* elementary step MoNF3* + H* → MoNF2* + HF* on β-Mo2N(001) with mixed Mo/N termination: rev-vdW-DF2 stretched Mo-F bond length in the TS geometry (bond breaking) 3.40 angstrom, F-H bond length in the transition state (forming bond) 1.15 angstrom, imaginary frequency of the transition state (magnitude, rigid slab) 611 cm⁻¹, net atomic Bader charges summed over the adsorbate in the transition state -1.38 e, ZPE difference between transition state and initial state -0.06 eV